DFT results

Ti4CO [I-4m2] was studied in r2SCAN meta-GGA, where its formation energy equals -1.35 eV/atom.
La$_{10}$O$_3$Sn$_4$ [I4/mmm, no. 139] was studied in r2SCAN+rVV10, with independent particles, where its imaginary refractive index k of the film at 193 nm equals 1.87 and its optical constant n of the film at a wavelength of 193 nm equals 1.00.
O$_6$PbTi$_2$ [P$\bar{3}$1m, no. 162] was studied in r2SCAN meta-GGA, where its mass per unit volume equals 6.45 g/cm^3, its signed distance to the hull of all other phases (positive above) equals 19 meV/atom and its cohesion energy equals 5.77 eV/atom.
a (110)-oriented AgAuK$_2$ surface [Amm2, no. 38] was studied in r2SCAN meta-GGA, where its surface energy σ equals 0.25 J/m².